DFT results

Nd-substituted wurtzite GaN (4.17% cation-site substitution), zero stress, one Ga46Nd2N48 SQS supercell, coherent switching path through the planar layered-hexagonal structure by LDA (remark: the same calculation in r2SCAN+rVV10 missed its lab check; real films switch at far lower fields) → intrinsic coercive field from the path's steepest slope (forward) 39.3 MV/cm, intrinsic coercive field from the path's steepest slope (backward) 39.3 MV/cm
Ge-substituted Pca2₁ ZrO2, 6.25% of cation sites, (001) film, -1% biaxial strain, Zr30Ge2O64 SQS cell, homogeneous polarization switching via Pbcm with O crossing the cation planes by r2SCAN+rVV10 (remark: this method missed its lab check; real films switch at far lower fields) → intrinsic coercive field from the path's steepest slope (forward) 16.1 MV/cm, intrinsic coercive field from the path's steepest slope (backward) 16.2 MV/cm
Ti-substituted Pca2₁ HfO2, 9.38% of cation sites, zero stress, single Hf29Ti3O64 SQS, homogeneous polarization switching via the tetragonal phase by r2SCAN (remark: the same calculation in r2SCAN+rVV10 missed its lab check; the tetragonal structure is distorted; real films switch at far lower fields) → intrinsic coercive field from the path's steepest slope (forward) 9.9 MV/cm, intrinsic coercive field from the path's steepest slope (backward) 17.1 MV/cm
wurtzite AlN with Ga on 16.7% of the cation sites, stress-free, one quasi-random Al40Ga8N48 cell, uniform polarization reversal through the layered hexagonal structure by r2SCAN+rVV10 (remark: this method missed its lab check; real films switch at far lower fields) → intrinsic coercive field from the path's steepest slope (forward) 36.4 MV/cm, intrinsic coercive field from the path's steepest slope (backward) 36.4 MV/cm